formula, space group, system, method, result
ScRu2Si, #63, 99Ru Mössbauer spectrum, r2SCAN meta-GGA, Ru isomer shift δ (vs. Ru metal) -0.27 mm/s; Ru quadrupole interaction eQV_zz -0.35 mm/s; zz component of the Ru electric-field-gradient tensor in its principal axis system -4.47 ×10²¹ V/m²; quadrupole asymmetry parameter for ruthenium 0.71
TmB2C2, #127, -, r2SCAN meta-GGA, rigidity modulus 134 GPa; E-modulus 326 GPa; Poisson ratio 0.22; density 7.28 g/cc; B 169 GPa; elastic anisotropy index Aᵁ 1.0
Na2TiCl4, #55, -, r²SCAN+U, average electron effective mass 27.00 m_0
BaHgBe2F8, #12, -, r2SCAN meta-GGA, theoretical energy band gap 4.19 eV
CaMgGe, #129, -, HSE06 hybrid DFT, theoretical energy band gap 0.50 eV
MgZrZnAl, Pmmm, -, r2SCAN meta-GGA, incompressibility 89 GPa
Sc11Ag4In9, #65, -, r2SCAN meta-GGA, total magnetic moment per atom 0.02 Bohr magnetons per atom
CaLa2Sn5, #63, -, r2SCAN meta-GGA, interband ε_2 averaged over 800–2500 nm 37
Lu3Ni6Si2, #229, -, r2SCAN meta-GGA, theoretical energy band gap 0.00 eV
Sn6TeSe2S3, #12, -, r²SCAN+rVV10, 450 nm reflectance 51 %; 550 nm reflectance 54 %; 633 nm reflectance 54 %; 650 nm reflectance 53 %
Hf4GaC2Bi, #187, -, r2SCAN meta-GGA, unscreened Drude plasma energy 4.49 eV; smallest principal value of unscreened ħω_p 2.02 eV; lowest plasmon frequency 18.85 eV; plasmonic figure of merit −ε′/ε″ at 633 nm 0.07; fraction of incident sunlight absorbed by an opaque specimen 42 %; visible light transmittance of a 10 nm film 29 %
Pd8PtIn2, #12, -, r2SCAN meta-GGA, partial DOS of Pd 4d states at E_F per eV and Pd atom 0.55; partial DOS of Pt 5d states at E_F per eV and Pt atom 1.26; partial DOS of In 5s states at E_F per eV and In atom 0.054; partial DOS of In 5p states at E_F per eV and In atom 0.19
GeSiSe3, C2/m, -, r²SCAN+rVV10, incompressibility 25 GPa
ZrZnIn, #194, -, r2SCAN meta-GGA, interband ε_2 averaged over 800–2500 nm 25
NiRhB, #43, -, r2SCAN meta-GGA, ΔH_f -0.26 eV per atom
RuIrO4, #65, -, r2SCAN meta-GGA, real permittivity ε′ at 633 nm -1.7; Im(ε) at 633 nm 6.2